DFT results

When a (0001)-cut slab of B4 (wurtzite, P63mc) ZnO with 7 cationic layers and vacuum on both sides (p(2×2), +P face capped with 2 OH⁻ and −P face with 2 H⁺, 1 Ca on Zn sites per 36 Å², dopants in the top cation layer of the +P face) is calculated with LDA on r2SCAN+rVV10 geometries (remark: the same calculation in r2SCAN+rVV10 missed its lab check), the segregation energy from the film's middle (negative if favorable) is -1.159 eV per Ca.